HSE06 predicts that C on O's site next to Zn on Ga's site in β-Ga2O3 [C2/m] (remark: the host may rearrange around C_O–Zn_Ga(+5); C_O–Zn_Ga(+5) may not be converged; shallow levels aren't counted) has a highest stable charge of 5 e.
HSE06 gives Ge on Si's site next to interstitial Cl in diamond cubic Si [Fd-3m] (remark: shallow levels aren't counted) a highest stable charge of 1 e and a lowest stable charge of 0 e.
HSE06 predicts that a nearest-neighbor N_O–Mg_Hf pair in monoclinic HfO2 (remark: the host may rearrange around Mg_Hf–N_O(+5); Mg_Hf–N_O(+5) may not be converged; shallow levels aren't counted) has a highest stable charge of 5 e.
HSE06 predicts that a nearest-neighbor Sr_Zr–F_O pair in monoclinic ZrO2 [P2_1/c, #14] (remark: the host may rearrange around F_O–Sr_Zr(+2); shallow levels aren't counted) has a highest stable charge of 2 e.
HSE06 gives a nearest-neighbor F_C–As_Si pair in 4H-SiC [P6_3mc, #186] (remark: shallow levels aren't counted) a highest stable charge of 2 e and a lowest stable charge of 0 e.
HSE06 gives Hf on Si's site next to Hf on Si's site in β-Si3N4 [P63/m] (remark: shallow levels aren't counted) a highest stable charge of 0 e.
HSE06 gives O on N's site next to S on N's site in wurtzite GaN [P63mc] (remark: shallow levels aren't counted) a highest stable charge of 2 e and a lowest stable charge of 0 e.
HSE06 gives a nearest-neighbor N_O–Al_Ge pair in argutite (GeO2) (remark: Al_Ge–N_O(+4) may not be converged; shallow levels aren't counted) a highest stable charge of 4 e.
HSE06 gives a nearest-neighbor Zr_Al–C_Al pair in sapphire (Al2O3) (remark: shallow levels aren't counted) a highest stable charge of 2 e.
HSE06 predicts that Ca on Al's site next to Zr on Al's site in wurtzite AlN [P63mc] (remark: shallow levels aren't counted) has a highest stable charge of 2 e and a lowest stable charge of -1 e.
HSE06 predicts that a nearest-neighbor V_O–Ti_Hf pair in zircon-type HfSiO4 (remark: shallow levels aren't counted) has a highest stable charge of 2 e.
HSE06 gives Mg_Hf in ZrHfO4 [Pc, #7] (an ordered alloy) (remark: the host may rearrange around Mg_Hf(+1); a lower state of Mg_Hf(+1) may be missing; shallow levels aren't counted) a highest stable charge of 1 e.
HSE06 gives a nearest-neighbor H_i–S_P pair in zinc blende InP (remark: shallow levels aren't counted) a highest stable charge of 2 e and a lowest stable charge of 0 e.
HSE06 gives a vacancy of O next to a vacancy of O in Si2N2O [Cmc21] (remark: v_O–v_O(+4) may not be converged; shallow levels aren't counted) a highest stable charge of 4 e.